DFT results

We ran r2SCAN+rVV10 on a GaAs(110) slab with 4.4 HF per nm² adsorbed on its originally bare surface (1.35 nm² slab cell) (remark: this method missed its lab check on level shifts) and found that its E_vac(modified) − E_vac(unmodified), each relative to the potential deep in the slab is 1.02 eV.
We ran optB88-vdW//r2SCAN+rVV10 on the reaction Hf(NEtMe)4 → C12H31HfN4* + H* (by C-H scission; Hf(NEtMe)4 = tetrakis(ethylmethylamido)hafnium) at a full inhibitor layer of acetic acid (bound by AcOH → C2H3O2* + ½ H2; 7.4 per nm²) on bare W(110) slab (in-plane cell area 1.48 nm²) (remark: not checked against measurements; from a constrained structure, not a true saddle; the inhibitors move aside, over an unknown barrier) and found that its energy of the transition state with respect to the separated reactants is 3.12 eV, its activation energy from the adsorbed state is 4.02 eV and its ΔETS = ETS(with inhibitor) − ETS(without inhibitor), best site on each surface is 5.85 eV.
We ran r2SCAN+rVV10 on initially clean amorphous InGaZnO₄ after adsorption of 7.7 HBr/nm² (1.16 nm² slab cell) (remark: a rebuilt layer, which a real surface needn't reach; one patch of a glass that a learned potential made) and found that its average Bader charge on added H atoms coordinated to 1 O is 0.61 e and its ⟨d(H–O)⟩ for added H bonded to 1 O is 0.979 Å.
We ran optB88-vdW//rev-vdW-DF2 on the (111) titanium monosilicide surface (Pnma) (outer planes as cut: Ti/Si/Si/Ti at depths of 0.0/0.6/1.0/1.6 Å, axes: 6.5 × 3.6 × 5.0 Å) (remark: not checked against measurements) and found that its surface energy per unit area is 2.30 J m-2.
When an O vacancy (charge +1; the missing O was bonded to 2 In and 2 Ga; nearest metals Ga at 1.9 Å, In at 2.0 Å, In at 2.6 Å, Ga at 2.7 Å and Zn at 3.0 Å) in amorphous oxide with a metal composition of In:Ga:Zn = 2:3:1 is calculated with hybrid DFT (HSE06) (remark: not checked against measurements; a learned potential made the glass), the energy relative to the average of the two neighboring charge states (positive if this form is never stable) is 1.67 eV.
When zinc- and niobium-codoped wurtzite GaN, with 16.7% and 8.33% of cation sites occupied, respectively (no applied stress, one SQS realization with cell contents Ga₃₆Zn₈Nb₄N₄₈) is calculated with DFT (PBEsol) (remark: the same calculation in r2SCAN+rVV10 missed its lab check), the high-frequency dielectric constant perpendicular to the c axis is 6.54 and the ε∞ (E ∥ c) is 6.80.
When the removal of one surface atom as PH3(g) on InP(110) slab, initially bare, with H surface coverage of 10.9 atoms per square nanometre (1.47 nm² slab cell) is calculated with r2SCAN+rVV10 (remark: not checked against measurements; a rebuilt layer, which a real surface needn't reach; an upper bound), the lowest removal energy found among the sites, with any ligands supplied by the surface is 0.94 eV.
When the reaction Al-O + HF → Al-F + H-O of one molecule with one Al-O bond in Al₂SiO₅ in non-crystalline form (for a single site chosen for its low-energy transition state, bond length 1.72 Å, the Al under attack bound to 4 O and the departing O to 1 Si and 1 Al at 121° to that bond) is calculated with r2SCAN on r2SCAN+rVV10 geometries (remark: barely checked against measurements; a learned potential made the glass; probably about 0.2 eV too low, to judge by coupled cluster on molecules; the search is unsure in glasses with a metal; the attacked bond doesn't fully break), the ETS (vs. free gas + empty glass) is -0.42 eV.
We ran DFT (r2SCAN) on the point defect Al(Zr) in zirconium(III) nitride (Fm-3m) and found that its q_Bader(Al) is 2.51 e, its atomic magnetic moment of aluminum is 0.0 μB, its Ω_rel is -5.9 Å3 and its shortest Al-N interatomic distance is 2.15 Å.
We ran PBEsol + transition-state theory with r2SCAN vibrations on the Si adatom on Pd-terminated Fe2P-type Pd2Si(10-11) (ideal cut, lowest-energy termination) (remark: the same calculation in r2SCAN missed its lab check on pure metals' adatoms; the vibrations may not be converged with the k-points; the crystal distorts easily, so it may depend on the cell; may be far off, as the crystal is nearly unstable; the path runs obliquely to this direction) and found that its log10 of the defect diffusivity perpendicular to [010] in cm²/s at 300 °C is -8.0, its log₁₀ δD (surface mass transport, cm³/s, 100 °C, across [010], stoichiometric) is -31.7, its log₁₀ δD (surface mass transport, cm³/s, 300 °C, across [010], stoichiometric) is -24.0 and its log₁₀ δD (surface mass transport, cm³/s, 400 °C, across [010], stoichiometric) is -21.9.
When interstitial Pt in monoclinic ZrO2 (P21/c) (with the pure elements as reservoirs) is calculated with hybrid DFT (HSE06) (remark: a lower state may be missing; a hybrid suits this metal reservoir poorly; not checked against measurements), the midgap formation energy is 3.24 eV, the favoured charge state with the Fermi energy at the middle of the band gap is 2 e, the formation energy (charge +2, Fermi level at VBM) is -2.02 eV and the formation energy (charge 0, Fermi level at VBM) is 4.87 eV.
When Ru on In's site in bixbyite In2O3 (Ia-3) (in its lowest form at each charge) is calculated with DFT (r2SCAN) (remark: not checked against measurements), the relaxation volume ΔV_rel of the 0 charge state is -5.1 Å3.
When cobalt diffusion by exchange with a vacancy in niobium(III) nitride (P-6m2) (substitutional on the Nb site, paired with V_Nb) is calculated with optB86b-vdW on r2SCAN geometries, the Co magnetic moment in the lowest-energy configuration is 0.0 μB.
We ran DFT (r2SCAN) on an O atom (bonded to 1 In, 1 Ga and 1 Zn at 1.80 to 2.06 Å) in amorphous oxide with a metal composition of In:Ga:Zn = 4:2:3 (non-defective cell, melt-quench realization 6) (remark: such values missed their lab check; a learned potential made the glass) and found that its ¹⁷O quadrupolar coupling constant C_Q is 4.69 MHz and its η (EFG) is 0.39.
We ran r2SCAN+rVV10 on Sr in place of Hf at the 180° domain wall on (010) in polar orthorhombic (Pca21) Hf0.5Zr0.5O2 (with the tetragonal pattern kept and the polar layers in register, cations ordered in planes that alternate along c, charge -2, defect at (0, 0, 0) of the non-polar parent's cell, one defect per 53 Å² of wall) (remark: not checked against measurements; uncorrected for its images' field, which can attract the wall) and found that its defect energy offset between the two domains, magnitude is 0.000 eV.
We ran transition-state theory on optB88-vdW//r2SCAN+rVV10 on the reaction O-H* + AlMe2(OiPr) → O-AlMe(OiPr)* + CH4 (AlMe2(OiPr) = isopropoxodimethylaluminium) on methylated a-SiO₂ (SiOCH model) with 2.8 Si-CH₃ and 1.4 OH per nm² (1.45 nm² periodic slab, gas held at 10 Pa) (remark: r2SCAN+rVV10 missed its lab check on sticking probabilities; one patch of a glass that a learned potential made; the slab may have a lower form; with estimated vibrations) and found that its log₁₀ of the net reaction rate per surface site (s⁻¹) at 150 °C, side reactions ignored is 3.8, its log₁₀ of the net reaction rate per surface site (s⁻¹) at 250 °C, side reactions ignored is 2.3, its log₁₀ of the net reaction rate per surface site (s⁻¹) at 350 °C, side reactions ignored is 1.1 and its log₁₀ of the net reaction rate per surface site (s⁻¹) at 450 °C, side reactions ignored is 0.4.
When the gas-phase ligand substitution of ZrF₄ with SiH₃N(CH₃)₂, giving Zr(N(CH₃)₂)F₃ and releasing SiH₃F is calculated with PW6B95-D3(BJ)//ωB97X-D3(BJ) (remark: not checked against measurements), the ΔHr(T = 298 K) is 19.2 kJ/mol.
When bis(cyclopentadienyl)dimethylhafnium adsorbed on a full inhibitor layer of aniline (bound by aniline + OH* → C6H6N* + H2O; 4.2 per nm²) on amorphous HfO₂ with 6.7 OH per 100 Å² of surface (in-plane cell area 1.19 nm²) is calculated with transition-state theory on r2SCAN+rVV10 (remark: not checked against measurements; one patch of a glass that a learned potential made; with estimated vibrations), the Arrhenius activation energy for molecular desorption (250 °C) is 0.56 eV, the log10 of the desorption prefactor of the molecularly adsorbed species in s⁻¹ at 250 °C is 17.8, the log10 of the first-order rate constant for molecular desorption in s⁻¹ at 150 °C is 11.1 and the log10 of the first-order rate constant for molecular desorption in s⁻¹ at 250 °C is 12.4.
When the elementary step cyclo[C(CH₂CH₃)(SiI)CHCHCHCH]* ⟶ cyclo[C(CH₂CH₃)(Si)CHCHCHCH]* + I* on the Ru/Si-terminated (110) facet of RuSi in the CsCl structure is calculated with harmonic transition-state theory on r2SCAN+rVV10//rev-vdW-DF2 (remark: the same calculation in rev-vdW-DF2 missed its lab check on barriers; close to its periodic image, so may depend on the cell's size; DFT didn't follow the whole path), the log10 of the forward rate constant in s⁻¹ at 200 °C is 9.7, the log10 of the forward rate constant in s⁻¹ at 300 °C is 10.2, the log10 of the forward rate constant in s⁻¹ at 400 °C is 10.5 and the log10 of the reverse rate constant in s⁻¹ at 300 °C, per site at unit coverages is 8.9.
We ran transition-state theory on r2SCAN+rVV10 on the reaction SiPh(OMe)3 → SiPh(OMe)2* + OMe* (SiPh(OMe)3 = trimethoxy(phenyl)silane) on bare Mo(110) slab (1.12 nm² periodic slab, gas held at 10 Pa) (remark: this method missed its lab check on sticking probabilities; crowded by its periodic images) and found that its Arrhenius activation energy of the reaction from the adsorbed state at 250 °C is 0.48 eV, its log10(ν / s⁻¹) of the reaction out of the adsorbed state at 250 °C is 12.2, its log k (base 10, k in s⁻¹) for the surface reaction from the adsorbed state at 250 °C is 7.6, its log kb (base 10, backward reaction, s⁻¹) at 250 °C is 2.5 and its log10(forward TOF / s⁻¹) at 250 °C, without the back reaction is 4.2.
We ran r2SCAN with semicore states on an In atom (bonded to 6 O at 2.09 to 2.33 Å) in amorphous ternary oxide containing indium and zinc in a mole ratio of 1 to 1 (non-defective cell, melt-quench realization 4) (remark: such values missed their lab check, which had only other elements; a learned potential made the glass) and found that its indium-115 quadrupolar coupling C_Q is -260 MHz.
When the gas-phase DEA reaction CHClBrI + e⁻ → CClBrI⁻ + H is calculated with PBE0-D3(BJ)//ωB97X-D3(BJ) (remark: not checked against measurements), the thermodynamic energy threshold E_thr at 0 K is 1.61 eV.
We ran ωB97M-V//ωB97X-D3(BJ) on the gas-phase dissociative ionization e⁻ + ZrCpMe2 → ZrCpMe + CH3⁺ + 2 e⁻ (remark: not checked against measurements) and found that its thermodynamic energy threshold E_thr at 0 K is 12.79 eV.
When the reaction [C6H13S]* + HfCl4 → Cl* + [C6H13S]HfCl3* at a full inhibitor layer of hexanethiol (bound by HexSH → C6H13S* + ½ H2; 5.7 per nm²), less one molecule per cell, on bare Ru(0001) slab (1.57 nm² periodic slab, gas held at 10 Pa) is calculated with transition-state theory on optB88-vdW//r2SCAN+rVV10 (remark: not checked against measurements; from a constrained structure, not a true saddle; the top may be a constrained point on the way into the layer; with estimated vibrations), the Arrhenius activation energy of the reaction from the adsorbed state at 250 °C is 0.84 eV, the log k (base 10, k in s⁻¹) for the surface reaction from the adsorbed state at 250 °C is 3.9, the log kb (base 10, backward reaction, s⁻¹) at 250 °C is 3.9 and the log10(forward TOF / s⁻¹) at 250 °C, without the back reaction is -3.0.
We ran RPBE + transition-state theory with a kT/h prefactor on Si dangling bond with two Si and one O back bonds near the interface of Si(001) with a HfO₂/SiO₂ stack (0.5 Å into the Si from interface 4, the lower (001) face of Si against SiO2, total charge 0, reaction: Si• + H2O → Si-OH + H) (remark: one path at one site in one model; the released atom ends up bonded, not free; not checked against measurements) and found that its log10(kf/s⁻¹) with zero-point energy correction at 125 °C is 0.1, its log10(kf/s⁻¹) with zero-point energy correction at 400 °C is 5.6, its log10 of the reverse-reaction rate per second with zero-point vibrational energy correction, 125 °C is -2.1 and its log10 of the reverse-reaction rate per second with zero-point vibrational energy correction, 400 °C is 4.3.
When the reaction Al(OiPr)* + 2 F* → Al vacancy + AlF2(OiPr)(g) at a top Al atom (originally bonded to 3 O and 3 F) on fluorinated α-Al₂O₃(0001), θ(F) = 15.3 nm⁻² (1.37 nm² slab cell) is calculated with HSE06-D3(BJ)//r2SCAN+rVV10 (remark: not checked against measurements), the ΔE_des of the etch product is 4.89 eV.
When splitting of adsorbed cyclo[CH(SiCl₂)CHCHCHCH] into adsorbed Cp and adsorbed SiCl₂ on the Ni/Si-terminated (111) facet of NiSi is calculated with rev-vdW-DF2 (remark: not checked against measurements), the surface reaction energy ΔE, each adsorbate in its own cell is -0.20 eV.
When Si(100)-(2×1), with one OH and one H on each dimer, and every OH on the same side of the row, after replacing 0.8 OH per nm² by Cl (1.18 nm² cell) is calculated with r2SCAN+rVV10, the average Bader charge on added Cl atoms coordinated to 1 Si is -0.78 e and the ⟨d(Cl–Si)⟩ for added Cl bonded to 1 Si is 2.094 Å.
We ran hybrid DFT (HSE06) on polar Pca2₁ HfO₂ with cation-site fractions of 6.25% Y and 6.25% Ta (no applied stress, one SQS realization with cell contents Hf₂₈Y₂Ta₂O₆₄) (remark: not checked against measurements) and found that its direction-averaged optical permittivity is 4.44.
When brookite TiO₂(210) (Pbca, free-standing slab, 6 cation layers) (indexed with a = 9.2 Å, b = 5.4 Å, c = 5.1 Å, no adsorbates) is calculated with r2SCAN+rVV10 (remark: not checked against measurements; these methods wrongly put other TiO2 phases below rutile), the energy difference ΔE relative to the bulk tetragonal rutile (P42/mnm) phase is 198.0 meV per cation and the bulk transformation energy from rutile (P42/mnm) to the polymorph from which the slab was cut is -15.8 meV per cation.
When wurtzite AlN with Zn on 25% of the cation sites and Ge on 25% of the cation sites (stress-free, one quasi-random Al24Zn12Ge12N48 cell) is calculated with r2SCAN+rVV10 (remark: this method missed its lab check), the thickness coupling coefficient kt² is 2.6 %.
We ran HSE06 on r2SCAN+rVV10 geometries on wurtzite-structure ZnO with 16.7% of its cation sites occupied by Mg ((0001) film, +1% epitaxial strain, one Zn₄₀Mg₈O₄₈ SQS supercell) (remark: this method missed its lab check) and found that its calculated VBM–CBM gap (counting any defect levels) is 2.96 eV.